First-principles data

Calculations on HfW (110) [Pm-3m] (d_slab = 14.0 Å) with PBEsol yield a specific surface energy of 2.33 J m-2.

With PBE, we obtain for NbW₂Mo₂ [C2/m] a DOS near EF (about ±0.2 eV) of 0.465 states/eV per atom.

Calculations on HfGeO₄ [Cmmm] with HSE06@PBE yield a theoretical band gap of 3.42 eV.

With LDA, we obtain for Al₂O₃ (11-20) [R-3] (d_slab = 4.8 Å) an ionization potential of 7.42 eV.

With PBE+D3(BJ), we obtain for As substituting for Se (site 4 of 7) in ordered GaSe₀.₈₇₅S₀.₁₂₅ [P3m1] (4.76% As doping) (remark: doubtful) a total spin moment per cell of 0.123 Bohr magnetons and a highest spin magnetic moment among all atomic sites of 0.020 Bohr magnetons.

Calculations on In₃GaAlP₅ (010) [Imm2] (d_slab = 6.0 Å) with r2SCAN yield an ionization potential of 5.39 eV.

Calculations on beta-Sn₃N₄ with mBJ (remark: doubtful) yield a hole effective mass (harmonic mean over directions) of 2.619 m_0.

With HSE06, we obtain for Y2TaNbO8 [Immm] a theoretical band gap of 3.76 eV.